DFT results

According to rev-vdW-DF2, the band of the C-H stretch of CH3 bonded to N (the highest in wavenumber of 3 such; 3 modes per cell) at the reacting site after the step Ti(NMe2)4 → Ti(NMe2)3* + NMe2* on O/Ru(0001) at θ = 1/4 ML, hcp hollow sites, (2×2) (1.0 nm² per periodic cell) (remark: the product may have lower forms) has a mean length of the stretching bonds of 1.108 Å.
According to rev-vdW-DF2, the band of the antisymmetric Sn-N stretch of N bonded to two C and Sn (mixed with the skeletal bend at N bonded to two C and Sn; 2 modes per cell) at the reacting site after the step O-SiMe3* + Sn(NMe2)4 → O-Sn(NMe2)3* + SiMe3(NMe2) (earlier: SiMe3(NMe2) binds at O-H and loses NMe2 as HNMe2) on α-cristobalite SiO2(101) with a single-silanol density of 4.9 nm⁻² (1.6 nm² per periodic cell) (remark: the product may have lower forms) has a mean length of the stretching bonds of 2.065 Å.
At the r2SCAN+rVV10 level, the band of the O-H stretch of weakly hydrogen-bonded OH bonded to three La (the higher in wavenumber of 2 such; one mode per cell) at the reacting site before the step O-HfCl3* + H2O → O-HfCl2(OH)* + HCl (earlier: HfCl4 binds at O-H and loses Cl as HCl) on hydroxyl-terminated hexagonal La2O3(0001) with a surface OH density of 10.0 nm⁻² (1.2 nm² per periodic cell) (remark: one of several forms of this termination) shows a mean length of the stretching bonds of 0.966 Å, a Cartesian force constant between the bond's two atoms (along the bond) of 48.1 eV/Å² and a hydrogen-bond length from H to Cl of 2.78 Å.
According to DFT (PBEsol), the band of the Mo-Cl stretch of Cl bonded to Mo (one mode per cell) at the reacting site after the step MoCl5 → MoCl4* + Cl* on bare monoclinic HfO2(-111) (1.3 nm² cell) (remark: the product may have lower forms) has a mean length of the stretching bonds of 2.246 Å.
At the rev-vdW-DF2 level, the band of the Si-N stretch of NH2 bonded to Hf and Si (one mode per cell) at the reacting site after the step N-H* + Hf(NEtMe)4 → N-Hf(NEtMe)3* + HNEtMe on β-Si3N4(0001) with 6.0 NH2 and 6.0 NH per nm² (1.5 nm² cell) (remark: the product may have lower forms) shows a mean length of the stretching bonds of 1.770 Å.
At the r2SCAN+rVV10 level, the band of the Si-H stretch of SiH bonded to three Si (one mode per cell) at the reacting site after the step Ge2H6(g) → Ge2H5* + H* (at two bonded surface atoms (bare Si and bare Si)) on otherwise hydrogen-terminated Si(110) surface (1.3 nm² per periodic cell) (remark: the product may have lower forms) shows a mean length of the stretching bonds of 1.496 Å and a Cartesian force constant between the bond's two atoms (along the bond) of 15.7 eV/Å².
According to DFT (PBEsol), the band of the Hf-O stretch of O bonded to Hf and two Zn (mixed with the symmetric Zn-O stretch of O bonded to Hf and two Zn; one mode per cell) at the reacting site before the step O-H* + O-HfCl3* → (O)2HfCl2* + HCl (earlier: HfCl4 binds at O-H and loses Cl as HCl) on amorphous InGaZnO4 surface model (OH coverage = 6.9 nm⁻²) (1.2 nm² per periodic cell) (remark: one small patch, and a learned potential made the glass) has a mean length of the stretching bonds of 1.932 Å.
According to DFT (PBEsol), the band of the antisymmetric Mo-F stretch of F bonded to Mo (one mode per cell) at the reacting site after the step O-H* + O-MoF5* → (O)2MoF4* + HF (earlier: MoF6 binds at O-H and loses F as HF) on (0001)-oriented α-Al2O3 with a hydroxylated surface (15.3 bridging OH sites/nm²) (1.4 nm² per periodic cell) (remark: the product may have lower forms) has a mean length of the stretching bonds of 1.934 Å.
According to r2SCAN+rVV10, the band of the C-C stretch of CH3 bonded to C (mixed with the rock of CH3 bonded to N; the highest in wavenumber of 3 such; one mode per cell) at the reacting site after the step Hf(NEtMe)4 → Hf(NEtMe)3* + NEtMe* on bare Ge(100), with buckled dimers (p(2×2)) (1.3 nm² cell) (remark: the product may have lower forms) has a mean length of the stretching bonds of 1.512 Å, a Cartesian force constant between the bond's two atoms (along the bond) of 19.7 eV/Å² and a share of the named motion in the band of 41 %.
At the DFT (PBEsol) level, the band of the antisymmetric Cu-O stretch of O bonded to three Cu (2 modes per cell) at the reacting site after the step MoO2Cl2 → MoOCl2* + O* on bare (111)-oriented Cu (0.9 nm² per periodic cell) (remark: the product may have lower forms) shows a mean length of the stretching bonds of 1.870 Å.
According to rev-vdW-DF2, the band of the symmetric Hf-N stretch of N bonded to two C and Hf (one mode per cell) at the reacting site after the step O-H* + Hf(NMe2)4 → O-Hf(NMe2)3* + HNMe2 on MgO(111) hydroxylated to 13.1 bridging OH per nm² (0.9 nm² per periodic cell) (remark: the product may have lower forms) has a mean length of the stretching bonds of 2.133 Å.
At the rev-vdW-DF2 level, the band of the Hf-Cl stretch of Cl bonded to Hf and W (mixed with the W-O stretch of O bonded to Hf and two W; one mode per cell) at the reacting site after the step HfCl4 → HfCl3* + Cl* on W(110), with half a layer of O in threefold hollows (2×1) (1.1 nm² cell) (remark: the product may have lower forms) shows a mean length of the stretching bonds of 2.446 Å.
At the r2SCAN+rVV10 level, the band of the symmetric C-H stretch of CH3 bonded to C (2 modes per cell) at the reacting site after the step ZnEt* → Zn* + Et* (earlier: ZnEt2 dissociates at its bond to Et) on bare (111)-oriented Ir (1.0 nm² per periodic cell) (remark: the product may have lower forms) shows a mean length of the stretching bonds of 1.099 Å.